polar orthorhombic (Pca21) ZrO₂, (011) layer, -2% biaxial strain, lowest polarization-inversion path found with no constraint on the path, 32 formula units; DFT (LDA) (remark: not checked against measurements; the path passes a structure below both polar states); energy barrier to polarisation reversal, ΔE_b: 20.7 meV per formula unit
Be-doped polar orthorhombic HfO₂ (Pca2₁) with Be on 3.12% of cation sites and charge-compensating vacancies on 1.56% of O sites, (111) epitaxial film, 0% biaxial strain, alloy modeled by one Hf₃₁BeO₆₃ SQS, polarization reversal of 32 formula units along the lowest path found without constraints; DFT (LDA) (remark: not checked against measurements); energy barrier to polarisation reversal, ΔE_b: 40.8 meV per formula unit
La,Ta-codoped polar orthorhombic ZrO₂ (Pca2₁) with 6.25% La and 6.25% Ta on the cation sites, (001) epitaxial film, 0% biaxial strain, alloy modeled by one Zr₂₈La₂Ta₂O₆₄ SQS, polarization reversal of 32 formula units along the lowest path found without constraints; DFT-PBEsol (remark: not checked against measurements); energy barrier to polarisation reversal, ΔE_b: 19.2 meV per formula unit
Ga,P-codoped polar orthorhombic Hf₀.₅Zr₀.₅O₂ (Pca2₁) with 3.12% Ga and 3.12% P on the cation sites, zero external stress, single Hf₁₅Zr₁₅GaPO₆₄ SQS cell, lowest-lying free (unconstrained) switching path found, 32-f.u. cell; DFT-r2SCAN (remark: not checked against measurements); energy barrier to polarisation reversal, ΔE_b: 23.7 meV per formula unit
wurtzite ZnO with Y on 12.5% of the cation sites and compensating vacancies on 6.25% of the cation sites, stress-free, one quasi-random Zn39Y6O48 cell, lowest unconstrained path found for polarization reversal in 48 formula units; r²SCAN+rVV10 (remark: not checked against measurements); energy barrier to polarisation reversal, ΔE_b: 63.7 meV per formula unit
wurtzite AlN with Ca on 16.7% of the cation sites and Si on 16.7% of the cation sites, (0001) film at +2% biaxial strain, one quasi-random Al32Ca8Si8N48 cell, lowest unconstrained path found for polarization reversal in 48 formula units; HSE06 on r²SCAN+rVV10 geometries (remark: not checked against measurements); energy barrier to polarisation reversal, ΔE_b: 66.5 meV per formula unit
Li-doped wurtzite Zn₀.₆₇Mg₀.₃₃O with 8.33% cation substitution and compensating O vacancies on 4.17% of O sites, zero external stress, single Zn₂₈Mg₁₆Li₄O₄₆ SQS cell, lowest-lying free (unconstrained) switching path found, 48-f.u. cell; r²SCAN+rVV10 (remark: not checked against measurements); energy barrier to polarisation reversal, ΔE_b: 36.0 meV per formula unit
polar orthorhombic (Pca21) ZrO2 with Ca on 6.25% of the cation sites and W on 6.25% of the cation sites, stress-free, one quasi-random Zr28Ca2W2O64 cell, uniform polarization reversal with oxygen crossing the cation planes, through Pbcm; DFT (LDA) (remark: not checked against measurements); energy barrier to polarisation reversal, ΔE_b: 121.2 meV per formula unit; energy of the polarization-reversed state with respect to the starting state, for a fixed dopant arrangement: 0.0 meV per formula unit; half of the polarisation reversal 2P_s along the c-axis: 66.7 μC/cm²
Mg/Hf co-substituted wurtzite GaN with cation-site fractions of 16.7% Mg and 16.7% Hf, (0001) layer under equibiaxial strain of 0%, one Ga₃₂Mg₈Hf₈N₄₈ special quasi-random cell, domain-wall-free polarity inversion through the h-BN-like layered structure; r²SCAN+rVV10 (remark: not checked against measurements); energy barrier to polarisation reversal, ΔE_b: 344.3 meV per formula unit; energy of the polarization-reversed state with respect to the starting state, for a fixed dopant arrangement: -1.3 meV per formula unit; half of the polarisation reversal 2P_s along the c-axis: 120.6 μC/cm²
Mg/Si co-substituted wurtzite AlN with cation-site fractions of 16.7% Mg and 16.7% Si, (0001) layer under equibiaxial strain of -1%, one Al₃₂Mg₈Si₈N₄₈ special quasi-random cell, domain-wall-free polarity inversion through the h-BN-like layered structure; DFT-r2SCAN (remark: not checked against measurements); energy barrier to polarisation reversal, ΔE_b: 507.4 meV per formula unit; energy of the polarization-reversed state with respect to the starting state, for a fixed dopant arrangement: 1.0 meV per formula unit; half of the polarisation reversal 2P_s along the c-axis: 138.9 μC/cm²
Li/Ta co-substituted wurtzite GaN with cation-site fractions of 16.7% Li and 16.7% Ta, zero external stress, single Ga₃₂Li₈Ta₈N₄₈ SQS cell, lowest-lying free (unconstrained) switching path found, 48-f.u. cell; DFT-PBEsol (remark: not checked against measurements); energy barrier to polarisation reversal, ΔE_b: 63.0 meV per formula unit
Mg/Hf co-substituted wurtzite GaN with cation-site fractions of 8.33% Mg and 8.33% Hf, (0001) layer under equibiaxial strain of +2%, one Ga₄₀Mg₄Hf₄N₄₈ special quasi-random cell, domain-wall-free polarity inversion through the h-BN-like layered structure; DFT-PBEsol (remark: not checked against measurements); energy barrier to polarisation reversal, ΔE_b: 325.3 meV per formula unit; energy of the polarization-reversed state with respect to the starting state, for a fixed dopant arrangement: 2.1 meV per formula unit; half of the polarisation reversal 2P_s along the c-axis: 117.8 μC/cm²
La,V-codoped polar orthorhombic HfO₂ (Pca2₁) with 9.38% La and 9.38% V on the cation sites, zero external stress, single Hf₂₆La₃V₃O₆₄ SQS cell, lowest-lying free (unconstrained) switching path found, 32-f.u. cell; DFT (LDA) (remark: not checked against measurements; the polar phase is strongly distorted; the path passes a structure below both polar states); energy barrier to polarisation reversal, ΔE_b: 26.9 meV per formula unit
polar o-ZrO₂ with 6.25% of the cations replaced by Ce, (111) epitaxial film, +1% biaxial strain, alloy modeled by one Zr₃₀Ce₂O₆₄ SQS, polarization reversal of 32 formula units along the lowest path found without constraints; DFT (LDA) (remark: not checked against measurements; its saddle is one of uniform reversal); energy barrier to polarisation reversal, ΔE_b: 23.0 meV per formula unit
polar orthorhombic (Pca21) Hf0.5Zr0.5O2 with N on 3.12% of the anion sites and compensating vacancies on 1.56% of the O sites, (001) film at -2% biaxial strain, one quasi-random Hf16Zr16O61N2 cell, uniform polarization reversal with oxygen crossing the cation planes, through Pbcm; r²SCAN+rVV10 (remark: not checked against measurements); energy barrier to polarisation reversal, ΔE_b: 141.8 meV per formula unit; energy of the polarization-reversed state with respect to the starting state, for a fixed dopant arrangement: 18.9 meV per formula unit; half of the polarisation reversal 2P_s along the c-axis: 66.3 μC/cm²
Be/Ti co-substituted wurtzite GaN with cation-site fractions of 8.33% Be and 8.33% Ti, zero pressure, single Ga₄₀Be₄Ti₄N₄₈ SQS realization, uniform (no nucleation or domain walls) switching through the layered hexagonal structure; r²SCAN+rVV10 (remark: not checked against measurements); energy barrier to polarisation reversal, ΔE_b: 373.2 meV per formula unit; energy of the polarization-reversed state with respect to the starting state, for a fixed dopant arrangement: -2.1 meV per formula unit; half of the polarisation reversal 2P_s along the c-axis: 134.3 μC/cm²
Mg/Si co-substituted wurtzite AlN with cation-site fractions of 8.33% Mg and 8.33% Si, (0001) layer under equibiaxial strain of -2%, one Al₄₀Mg₄Si₄N₄₈ special quasi-random cell, domain-wall-free polarity inversion through the h-BN-like layered structure; DFT (LDA) (remark: not checked against measurements); energy barrier to polarisation reversal, ΔE_b: 553.8 meV per formula unit; energy of the polarization-reversed state with respect to the starting state, for a fixed dopant arrangement: 1.9 meV per formula unit; half of the polarisation reversal 2P_s along the c-axis: 146.5 μC/cm²
polar orthorhombic (Pca21) Hf0.5Zr0.5O2 with Ca on 3.12% of the cation sites and W on 3.12% of the cation sites, stress-free, one quasi-random Hf15Zr15CaWO64 cell, lowest unconstrained path found for polarization reversal in 32 formula units; DFT-r2SCAN (remark: not checked against measurements); energy barrier to polarisation reversal, ΔE_b: 35.5 meV per formula unit
Ta,N-codoped polar orthorhombic Hf₀.₅Zr₀.₅O₂ (Pca2₁) with Ta on 12.5% of cation sites and N on 6.25% of anion sites, σ = 0, one Hf₁₄Zr₁₄Ta₄O₆₀N₄ SQS supercell, coherent polarization reversal with polar/spacer layer exchange; DFT-PBEsol (remark: not checked against measurements; another path to the same state is lower); energy barrier to polarisation reversal, ΔE_b: 102.5 meV per formula unit
polar orthorhombic (Pca21) Hf0.25Zr0.75O2 with Ga on 6.25% of the cation sites and compensating vacancies on 1.56% of the O sites, stress-free, one quasi-random Zr23Hf7Ga2O63 cell, uniform polarization reversal with the polar and spacer layers swapping roles; DFT-r2SCAN (remark: not checked against measurements); energy barrier to polarisation reversal, ΔE_b: 33.1 meV per formula unit; energy of the polarization-reversed state with respect to the starting state, for a fixed dopant arrangement: 21.6 meV per formula unit; half of the polarisation reversal 2P_s along the c-axis: 41.7 μC/cm²
ZnO (wurtzite), Cd content 8.33% of cation sites, (0001) epitaxial film, +1% biaxial strain, alloy modeled by one Zn₄₄Cd₄O₄₈ SQS, polarization reversal of 48 formula units along the lowest path found without constraints; r²SCAN+rVV10 (remark: not checked against measurements); energy barrier to polarisation reversal, ΔE_b: 60.0 meV per formula unit
Zn/Hf co-substituted wurtzite AlN with cation-site fractions of 8.33% Zn and 8.33% Hf, (0001) layer under equibiaxial strain of -3%, one Al₄₀Zn₄Hf₄N₄₈ special quasi-random cell, domain-wall-free polarity inversion through the h-BN-like layered structure; r²SCAN+rVV10 (remark: not checked against measurements); energy barrier to polarisation reversal, ΔE_b: 591.0 meV per formula unit; energy of the polarization-reversed state with respect to the starting state, for a fixed dopant arrangement: 5.5 meV per formula unit; half of the polarisation reversal 2P_s along the c-axis: 142.1 μC/cm²
B4 Al₀.₇₅Sc₀.₂₅N with 4.17% As occupancy of the anion site, zero external stress, single Al₃₆Sc₁₂N₄₆As₂ SQS cell, lowest-lying free (unconstrained) switching path found, 48-f.u. cell; DFT-r2SCAN (remark: not checked against measurements); energy barrier to polarisation reversal, ΔE_b: 76.1 meV per formula unit
Ca/Zr co-substituted wurtzite AlN with cation-site fractions of 8.33% Ca and 8.33% Zr, (0001) layer under equibiaxial strain of +1%, one Al₄₀Ca₄Zr₄N₄₈ special quasi-random cell, domain-wall-free polarity inversion through the h-BN-like layered structure; r²SCAN+rVV10 (remark: not checked against measurements); energy barrier to polarisation reversal, ΔE_b: 297.6 meV per formula unit; energy of the polarization-reversed state with respect to the starting state, for a fixed dopant arrangement: 13.0 meV per formula unit; half of the polarisation reversal 2P_s along the c-axis: 116.6 μC/cm²
Li/Si co-substituted wurtzite GaN with cation-site fractions of 8.33% Li and 16.7% Si, zero pressure, single Ga₃₆Si₈Li₄N₄₈ SQS realization, uniform (no nucleation or domain walls) switching through the layered hexagonal structure; HSE06 on r²SCAN+rVV10 geometries (remark: not checked against measurements); energy barrier to polarisation reversal, ΔE_b: 479.1 meV per formula unit
polar orthorhombic (Pca21) HfO2 with Er on 6.25% of the cation sites and compensating vacancies on 1.56% of the O sites, (111) film at 0% biaxial strain, one quasi-random Hf30Er2O63 cell, uniform polarization reversal through the tetragonal structure; DFT-PBEsol (remark: not checked against measurements); energy barrier to polarisation reversal, ΔE_b: 63.8 meV per formula unit; energy of the polarization-reversed state with respect to the starting state, for a fixed dopant arrangement: 14.2 meV per formula unit; half of the polarisation reversal 2P_s along the c-axis: 49.8 μC/cm²
polar orthorhombic (space group No. 29) HfO₂ co-substituted with Y (12.5% of cation sites) and Ti (6.25% of cation sites) plus compensating O-site vacancies (3.12% of O sites), σ = 0, one Hf₂₆Y₄Ti₂O₆₂ SQS supercell, coherent polarization reversal with polar/spacer layer exchange; DFT (LDA) (remark: not checked against measurements; the polar phase is strongly distorted); energy barrier to polarisation reversal, ΔE_b: 59.2 meV per formula unit; energy of the polarization-reversed state with respect to the starting state, for a fixed dopant arrangement: 54.4 meV per formula unit; half of the polarisation reversal 2P_s along the c-axis: 42.1 μC/cm²
ferroelectric Pca21-phase Hf₀.₇₅Zr₀.₂₅O₂ with uncompensated V_O (6.25% of O sites), zero external stress, single Hf₂₄Zr₈O₆₀ SQS cell, lowest-lying free (unconstrained) switching path found, 32-f.u. cell; HSE06 on r²SCAN+rVV10 geometries (remark: not checked against measurements; the saddle is unconfirmed; a path that begins at a vacancy wasn't tried); energy barrier to polarisation reversal, ΔE_b: 70.3 meV per formula unit
wurtzite ZnO with Si on 2.08% of the cation sites and compensating vacancies on 2.08% of the cation sites, stress-free, one quasi-random Zn46SiO48 cell, lowest unconstrained path found for polarization reversal in 48 formula units; r²SCAN+rVV10 (remark: not checked against measurements); energy barrier to polarisation reversal, ΔE_b: 59.2 meV per formula unit
Ge,Ti-codoped polar orthorhombic ZrO₂ (Pca2₁) with 6.25% Ge and 6.25% Ti on the cation sites, zero external stress, single Zr₂₈Ge₂Ti₂O₆₄ SQS cell, lowest-lying free (unconstrained) switching path found, 32-f.u. cell; HSE06 on r²SCAN+rVV10 geometries (remark: not checked against measurements; the polar phase is strongly distorted; the path passes a structure below both polar states); energy barrier to polarisation reversal, ΔE_b: 0.2 meV per formula unit
Er-doped polar orthorhombic Hf₀.₅Zr₀.₅O₂ (Pca2₁) with Er on 6.25% of cation sites and charge-compensating vacancies on 1.56% of O sites, (111) epitaxial film, +2% biaxial strain, alloy modeled by one Hf₁₅Zr₁₅Er₂O₆₃ SQS, polarization reversal of 32 formula units along the lowest path found without constraints; DFT-PBEsol (remark: not checked against measurements); energy barrier to polarisation reversal, ΔE_b: 18.8 meV per formula unit
wurtzite GaN with Gd on 33.3% of the cation sites, (0001) film at +2% biaxial strain, one quasi-random Ga32Gd16N48 cell, uniform polarization reversal through the layered hexagonal structure; HSE06 on r²SCAN+rVV10 geometries (remark: not checked against measurements); energy barrier to polarisation reversal, ΔE_b: 287.3 meV per formula unit